Simulation summary

A neutral In-site vacancy (next to 4 P) in In3P2As (I-4m2, tetragonal) (30-site supercell) was studied in PBE, where its net spin magnetisation per cell equals 1.073 μ_B and its max. atomic spin moment ms equals 0.074 μ_B.
HfWVIrO8 (Pmmm, orthorhombic) was studied in LDA, where its net spin moment equals 0.1 μB/atom.
Within HSEsol, a two-dimensional crystal of Mo3Te2Se4 is found to have an electron affinity (EA) of 3.6 eV.
Within rVV10, a neutral Te antisite on the Ge site (site 3 of 4) in SnGe4SeTe4 (Cm, monoclinic) (supercell size: 30 atoms, reference: pure elements) (remark: doubtful) is found to have an energy of formation of 1.3 eV.
Within PBEsol, the LaYO3 (010) surface (C2/m, monoclinic) (film thickness 7.6 Å) is found to have a surface energy of 1.2 J m-2.
Within MACE-MPA-0 (machine-learned potential), the (010) surface of W3Mo (Cmmm) (6.7 Å film) is found to have a surface energy of 3.2 J m-2.
InGaAl6As8 (Imm2, orthorhombic) was studied in r²SCAN, where its energy of mixing ΔE_mix (reference states: GaAl3As4 and InAl3As4, both in space group Amm2) equals 1.903 meV/atom.
the PtNi2Al3 (010) surface (Cmmm, orthorhombic) (film thickness 18.5 Å) was studied in PBE, where its electronic DOS in a window of about ±0.2 eV centered on the Fermi energy equals 0.391 states/eV per atom.
the NiCu5 (110) surface (P4/mmm, tetragonal) (film thickness 7.1 Å) was studied in rSCAN, where its work function equals 4.8 eV.
Within PBE, the (010) surface of SnGe (Imm2) (19.7 Å film, hydrogen-capped) (remark: doubtful) is found to have a work function of 4.4 eV.
Ba2Mn2Bi2O (P63/mmc, hexagonal) was studied in r2SCAN+rVV10 (remark: not the ground state), where its electronic DOS in a window of about ±0.4 eV centered on the Fermi energy equals 0.110 states/eV per atom, its electron spin polarization in an energy window around EF equals -17.06 % and its max. atomic spin moment ms equals 3.732 μ_B.
Within PBEsol, the (0001) surface of alpha-Ga2O3 (R-3c) (11.2 Å film) is found to have a surface energy of 1.1 J m-2.
Within PW91, YAl2InN4 (Cmmm, orthorhombic) (remark: doubtful) is found to have a mh* (harmonic average over directions) of 0.622 m0.
Within PBE, HfZrTi2O8 (Amm2) (remark: doubtful) is found to have a me* of 1.05 m0.
Within r²SCAN, a neutral Al vacancy (site 1 of 3) in D023 ZrAl3 (I4/mmm) (40-atom cell) is found to have a mean outward relaxation of the nearest neighbours around the defect of -0.021 angstrom and a displacement d_max of the most displaced host atom of 0.064 angstrom.
Al4InP3Sb2 (Cm, monoclinic) was studied in PBE, where its formation energy from the elements equals -0.3 eV atom⁻¹.
Zn5SeTe4 (R3m) was studied in PBEsol, where its lattice constant a equals 4.235 angstrom and its length of lattice vector c equals 51.74 angstrom.
A neutral Se antisite on the Ni site in NiSe (R3m, rhombohedral) (30-site supercell) was studied in PBEsol, where its electronic DOS in a window of about ±0.4 eV centered on the Fermi energy equals 0.580 states/eV per atom.
Within rSCAN, a (001) film of AlN (about 8 Å thick, with In for the outermost Al) is found to have an electron affinity (EA) of 1.6 eV.
Fe2PtNi9 (P-3m1) was studied in LAK (remark: doubtful: it includes the strain energy of another functional's geometry), where its formation energy from the elements equals -0.1 eV atom⁻¹.
Within PBE, the TaTe4 (100) surface (P4/mcc, tetragonal) (film thickness 19.8 Å) is found to have a surface energy of 0.1 J m-2.
A neutral C antisite on the Ge site (next to 1 C) in Si6Ge3CSn2 (P1, triclinic) (supercell size: 36 atoms, reference: pure elements) was studied in r²SCAN (remark: doubtful: it includes the strain energy of another functional's geometry), where its energy of formation equals 2.6 eV.
Within PBE, a (110)-oriented film of Na2HgO2 (≈7 Å thick, Hg → Ca substitution at the outermost Hg sites) is found to have a mean nearest-neighbour distance of 2.170 angstrom, a geometric thickness (center to center of the outermost atoms) of 6.546 angstrom and a minimum distance d_min from a substitution site to any atom in the rest of the slab of 2.071 angstrom.
Within PBEsol, TiGaO3 (R3c, rhombohedral) is found to have an electronic DOS in a window of about ±0.4 eV centered on the Fermi energy of 0.525 states/eV per atom, an electron spin polarization in an energy window around EF of 89.29 %, a max. atomic spin moment ms of 0.651 μ_B and an energy of mixing ΔE_mix (reference states: Ga2O3 and Ti2O3, both in space group R-3c) of 131.6 meV/atom.